Simulation summary

carbon interstitial close to the amorphous Al2O3/amorphous InGaZn4O7 interface, 0.1 Å into the amorphous Al2O3 from interface 2, bonded to 2 O + 1 Zn at charge +3, bonded to 1 Ga + 1 O + 1 Zn at charge 0 by HSE06 (remark: one site in one model; the defect moves or rebonds away from this site; this method missed its lab check) → isotropic C-13 hyperfine coupling of the atom with the most spin (charge state +3) 384.8 MHz